First-principles data

C2H5SH* on clean RuO2(110), coverage 0.85 per nm², reacted: split into C2H5S (on Ru) and H (on O), 1 S-H bond opened by r²SCAN+rVV10 (remark: this method missed its lab check; the slab's magnetism is unchecked; the slab's magnetism is probably much exaggerated; other products may be lower) → reactive adsorption energy from the gas (negative if exothermic) -2.46 eV
acetylacetone (enol) adsorbed on bare monoclinic HfO2(001), coverage 0.95 per nm², reacted: split into C5H7O2 (on Hf) and H (on O), 1 O-H bond opened by HSE06-D3//r²SCAN+rVV10 (remark: the surface is metastable, as it has a lower form; other products may be lower) → reactive adsorption energy from the gas (negative if exothermic) -4.17 eV
F2 adsorbed on Ru(0001) precovered with 1 ML H in fcc hollows, coverage 0.99 per nm², reacted: split into HF (with H from the surface, unbound) and F (on Ru), 1 F-F bond opened by RPBE (remark: not checked against measurements) → reactive adsorption energy from the gas (negative if exothermic) -4.93 eV
MoOCl4 adsorbed on Mo(110), with half a layer of O in threefold hollows (2×1), coverage 0.89 per nm², reacted: split into MoOCl3 (on Mo and O) and Cl (on Mo), 1 Mo-Cl bond opened by r²SCAN+rVV10 (remark: not checked against measurements; other products may be lower) → reactive adsorption energy from the gas (negative if exothermic) -3.76 eV
HfBr4 adsorbed on amorphous Si3N4 with 4.3 NH2 and 4.3 NH per nm², coverage 0.86 per nm², reacted: split into HfBr3 (on N) and Br (on Si), 1 Br-Hf bond opened by HSE06-D3//r²SCAN+rVV10 (remark: not checked against measurements; one small patch, and a learned potential made the glass; the surface is metastable, as it has a lower form; other products may be lower) → reactive adsorption energy from the gas (negative if exothermic) -2.62 eV
Si2H6 adsorbate on a fluorinated wurtzite-type ZnO(10-10) slab, 11.9 F atoms/nm², coverage 0.75 per nm², reacted: split into SiH3 (on F) and SiH3 (on O), 1 Si-Si bond opened by rev-vdW-DF2//r²SCAN+rVV10 (remark: not checked against measurements; electrons probably enter the slab's conduction band, so it's sensitive to the cell and method; the surface is metastable, as it has a lower form; other products may be lower) → reactive adsorption energy from the gas (negative if exothermic) -1.50 eV
SiMe3Cl adsorbed on bare rutile TiO2(110), coverage 0.87 per nm², reacted: split into SiC3H9 (on O) and Cl (on Ti), 1 Si-Cl bond opened by ωB97M-V//r²SCAN+rVV10 (remark: not checked against measurements; depends on the slab's thickness; other products may be lower) → reactive adsorption energy from the gas (negative if exothermic) -1.85 eV
AlMe2Cl adsorbed on GaN(0001), with three F for every four top Ga atoms, coverage 0.95 per nm², reacted: split into AlC2H6 (on F and Ga) and Cl (on Ga), 1 Al-Cl bond opened by r²SCAN+rVV10 (remark: not checked against measurements; the slab has an unscreened polarization field; counts from the monomer, though the vapour can be largely dimers; other products may be lower) → reactive adsorption energy from the gas (negative if exothermic) -4.03 eV
atomic N adsorbed on Si(111), with one H on each top Si atom, coverage 0.87 per nm², reacted: NH (with H from the surface, on Si) by RPBE-D3//r²SCAN+rVV10 (remark: not checked against measurements; other products may be lower) → reactive adsorption energy from the gas (negative if exothermic) -3.98 eV
NF3 on unpassivated TiN(100), coverage 0.86 per nm², reacted: split into N (on N and Ti) and 3 × F (on Ti), 3 F-N bonds opened by r²SCAN+rVV10 (remark: this method missed its lab check; other products may be lower) → reactive adsorption energy from the gas (negative if exothermic) -10.68 eV
F2 on α-cristobalite SiO2(101) with 4.9 Si-CH3/nm², coverage 0.61 per nm², reacted: split into CH3F (with CH3 from the surface, unbound) and F (on Si), 1 F-F bond opened by ωB97M-V//r²SCAN+rVV10 (remark: not checked against measurements; other products may be lower) → reactive adsorption energy from the gas (negative if exothermic) -6.44 eV
SiCl4/fluorinated rutile-SnO2(110) (F_t 4.7 nm⁻², F_br 4.7 nm⁻²), coverage 0.78 per nm², reacted: split into SiFCl3 (with F from the surface, unbound) and Cl (on Sn), 1 Si-Cl bond opened by RPBE-D3//r²SCAN+rVV10 (remark: not checked against measurements; depends on the slab's thickness; other products may be lower) → reactive adsorption energy from the gas (negative if exothermic) -1.00 eV